We ran DFT (PBEsol) on a (10-10)-oriented surface of NiAl2 [P-3m1] (thickness t = 12.0 Å) and found that its surface energy is 1.26 J/m2.

We ran SevenNet-0 (machine-learned potential) on the (001) surface of Ta4C5 [I4/m] (4.4 Å film) and found that its surface energy is 1.67 J/m2.

When a (1 0 0)-oriented surface of tetratantalum hafnium pentacarbide [C2/m] (thickness t = 13.7 Å) is calculated with DFT (PBEsol), the surface energy is 3.91 J/m2.

We ran MACE-MPA-0 (machine-learned potential) on a (0 0 1)-oriented surface of Nb5Sb4 [I4/m] (thickness t = 3.6 Å) and found that its surface energy is 1.40 J/m2.

When a (0 1 0)-oriented surface of In2AuSb3 [Imm2] (thickness t = 20.9 Å) is calculated with DFT (PBEsol), the surface energy is 0.45 J/m2.

We ran DFT (PBE) on a (11-20)-oriented surface of hexagonal cadmium sulphide (thickness t = 8.4 Å) and found that its surface energy is 0.32 J/m2.

When a (0 0 1)-oriented surface of CaAg [Cmcm] (thickness t = 9.4 Å) is calculated with r2SCAN+rVV10 (remark: doubtful: it includes the strain energy of another functional's geometry), the surface energy is 0.84 J/m2.

We ran DFT (PBEsol) on the (100) surface of SrFe2O3 [Cmmm] (5.8 Å film) and found that its surface energy is 0.92 J/m2.

We ran r2SCAN+D3(BJ)-ATM on a (1 0 0)-oriented surface of orthorhombic magnesium germanium nitride [Pna21] (thickness t = 8.3 Å) and found that its surface energy is 1.99 J/m2.

We ran DFT (LDA) on a (10-10)-oriented surface of CaNi2Si [P63/mmc] (thickness t = 6.8 Å) (remark: doubtful: it includes the strain energy of another functional's geometry) and found that its surface energy is 1.97 J/m2.

We ran PET-OMat-S (machine-learned potential) on a (11-20)-oriented surface of ordered Cd0.5Hg0.5S [R3m] (thickness t = 8.3 Å) and found that its surface energy is 0.25 J/m2.

We ran SevenNet-l3i5 (machine-learned potential) on the (001) surface of rock-salt ScN [Fm-3m] (9.0 Å film) and found that its surface energy is 1.11 J/m2.

When the (11-20) surface of FeNi [R-3m] (5.0 Å film) is calculated with EAM (force field), the surface energy is 1.85 J/m2.

We ran DFT (PBEsol) on the (100) surface of orthorhombic ZnGeN2 [Pna21] (10.9 Å film) and found that its surface energy is 1.76 J/m2.

We ran PBE+D3 on the (010) surface of Hg3S2Se [Cm] (19.0 Å film) and found that its surface energy is 0.33 J/m2.

When the (11-20) surface of Zn2SeTe [P3m1] (8.4 Å film) is calculated with DFT (PBE), the surface energy is 0.18 J/m2.